At the HSE06 hybrid DFT level, an O vacancy (charge +1; the missing O was bonded to 1 In and 2 Ga; nearest metals In at 1.7 Å, Ga at 1.8 Å, Ga at 2.3 Å, Ga at 3.2 Å and Ga at 3.6 Å) in low-density amorphous structure of InGaZnO4 at 4.75 grams per cubic centimetre (remark: not checked against measurements; a learned potential made the glass) shows an energy relative to the mean of the two neighbouring charge states (positive if this form is never stable) of 0.49 eV.